First-principles data

* substitutional Mn on Cu sites at the (112)[1-10] symmetric tilt grain boundary of θ-phase CuAl2, 0.83 nm² per solute atom: r²SCAN (remark: not checked against measurements) segregation energy at the most stable site, relative to a substitutional site in bulk CuAl2 (negative = favorable segregation) -0.36 eV
* Al substituting for Cu at the coincidence interface of Al-terminated θ-CuAl2(001) with Ti(0001), substituting for Cu 2.2 Å from the interface plane, one antisite atom per 1.08 nm², matched at 3:15 surface cells, rotated by 15°, Ti strained by 0.1% and -3.6%: r²SCAN (remark: not checked against measurements; an idealized interface, with no sites tried inside the Ti; the partner has distorted; the host has moments that may be an artifact; the interface was relaxed in a higher electronic state) E_seg relative to a substitutional site in bulk CuAl2 (negative if bound) -0.28 eV
* S substituting for Cu at the metastable form of the coincidence interface of Al-terminated θ-CuAl2(001) with Ta-terminated WC-type TaN(0001), substitutional at the Cu site under greatest compression, 1.08 nm² per solute, 3:15 supercell matching, rotation 15°, in-plane strain in TaN of 0.1% and -3.7%: r²SCAN (remark: not checked against measurements; an idealized interface, with no sites tried inside the TaN; the clean interface may be only metastable; the solute relaxes over 1 Å off that site) E_seg relative to a substitutional site in bulk CuAl2 (negative if bound) -1.00 eV
* Si substituting for Cu at the coincidence interface of Al-terminated θ-CuAl2(001) with O-terminated α-quartz SiO2(0001), substituting for Cu 2.3 Å from the interface plane, one solute atom per 1.08 nm², matched at 3:5 surface cells, rotated by 15°, SiO2 strained by 3.5% and -0.4%: r²SCAN (remark: not checked against measurements; an idealized interface, with no sites tried inside the SiO2; the partner has distorted) E_seg relative to a substitutional site in bulk CuAl2 (negative if bound) -0.22 eV